Relaxed structures from a DFT study of the aqueous cleavage of the Ge-O bond of Ge(GeH3)2(OH)-OGeH3 (a cluster model of germanium's native oxide) by HF2⁻; 3 further explicit waters

They can include metastable forms and fragments. Learned potentials proposed many of the starting structures.

The reactants' complex (2 F, 4 Ge, 17 H and 5 O atoms, charge -1, singlet), relaxed in B3LYP-D4 in a continuum of water:
28
pbc="F F F"
O 0.188 -0.938 1.554
Ge 1.072 0.257 0.511
Ge 1.207 2.435 1.623
Ge 3.086 -0.914 -0.232
O -0.058 0.461 -0.925
Ge 0.39 1.293 -2.489
F -3.498 -1.656 0.751
F -2.325 -0.258 2.154
O -1.782 -1.659 -1.43
O -0.035 -3.296 0.106
O -2.243 1.755 0.305
H -0.719 -0.638 1.815
H 2.569 2.574 2.329
H 0.08 2.571 2.664
H 1.069 3.545 0.564
H 2.779 -1.672 -1.536
H 4.214 0.103 -0.486
H 3.53 -1.907 0.857
H -0.385 2.619 -2.511
H -0.056 0.336 -3.603
H 1.912 1.509 -2.468
H -2.966 -1.018 1.422
H -1.191 -0.893 -1.243
H -2.444 -1.643 -0.708
H -0.64 -2.903 -0.559
H 0.096 -2.539 0.722
H -1.517 1.366 -0.227
H -2.332 1.114 1.042

The products' complex (2 F, 4 Ge, 17 H and 5 O atoms, charge -1, singlet), relaxed in B3LYP-D4 in a continuum of water:
28
pbc="F F F"
O 0.191 1.59 -1.132
Ge 1.063 0.144 -1.75
Ge 3.223 0.04 -0.601
Ge -0.419 -1.75 -2.231
O -0.477 -0.428 2.205
Ge 0.601 -1.889 2.094
F -2.351 1.478 -1.038
F 1.514 0.703 -3.434
O -2.67 -0.494 0.583
O -2.22 3.097 1.079
O 0.412 2.087 1.58
H -0.816 1.518 -1.162
H 4.154 1.092 -1.234
H 3.028 0.341 0.893
H 3.826 -1.363 -0.782
H 0.39 -2.771 -3.051
H -1.608 -1.238 -3.064
H -0.921 -2.407 -0.938
H 1.214 -1.966 0.689
H -0.254 -3.134 2.394
H 1.664 -1.638 3.172
H -1.267 -0.488 1.606
H -2.56 0.247 -0.084
H -2.654 -1.309 0.06
H -2.339 2.536 0.273
H -1.324 2.844 1.387
H 0.453 1.975 0.602
H 0.146 1.185 1.885

An intermediate (2 F, 4 Ge, 17 H and 5 O atoms, charge -1, singlet), relaxed in B3LYP-D4 in a continuum of water:
28
pbc="F F F"
O 1.2 0.319 -0.809
Ge -0.34 0.956 0.008
Ge -0.968 3.209 -0.692
Ge -1.04 -0.028 2.128
O -1.418 -0.132 -1.126
Ge -1.318 -0.121 -2.93
F 1.124 1.965 1.224
F 2.553 -2.289 1.762
O 1.438 -2.277 -0.341
O -1.237 -2.697 -0.355
O 2.959 0.44 2.394
H 1.953 0.773 -0.396
H 0.201 3.886 -1.437
H -2.204 3.209 -1.619
H -1.301 4.057 0.554
H 0.051 -0.957 2.694
H -2.342 -0.846 1.977
H -1.296 1.097 3.152
H -0.761 1.242 -3.382
H -2.751 -0.342 -3.447
H -0.391 -1.27 -3.372
H 2.038 -2.308 0.841
H 0.483 -2.55 -0.273
H 1.388 -1.303 -0.575
H -1.653 -2.785 0.515
H -1.383 -1.743 -0.616
H 2.253 0.981 1.96
H 2.76 -0.487 2.161

An intermediate (2 F, 4 Ge, 17 H and 5 O atoms, charge -1, singlet), relaxed in B3LYP-D4 in a continuum of water:
28
pbc="F F F"
O 0.029 -1.682 0.336
Ge 0.084 -0.01 -0.428
Ge 0.248 1.899 1.094
Ge 0.334 0.082 -2.856
O -1.948 -0.055 -0.409
Ge -2.958 -1.4 -1.165
F 2.142 -0.244 -0.32
F -2.874 0.532 1.71
O 2.927 -0.508 2.249
O -1.426 -1.472 2.73
O 3.768 1.752 -1.058
H 0.939 -2.002 0.446
H 0.317 1.403 2.551
H 1.539 2.676 0.77
H -0.956 2.843 0.926
H 0.9 -1.257 -3.366
H -1.009 0.37 -3.552
H 1.33 1.208 -3.192
H -3.339 -2.356 -0.029
H -2.042 -2.041 -2.212
H -4.176 -0.7 -1.783
H -2.375 0.243 0.55
H 2.209 -0.086 2.744
H 2.657 -0.41 1.308
H -2.002 -0.72 2.448
H -0.866 -1.624 1.938
H 3.387 2.536 -0.636
H 3.161 1.021 -0.795
